| compound | space group | method | saturation magnetization [T] | spin polarization of the density of states at the Fermi level [%] |
|---|---|---|---|---|
| VMnAs | Pnma | DFT-r2SCAN | 0.26 | -96 |
| HfCo4In | F-43m | DFT-r2SCAN | 0.90 | -43 |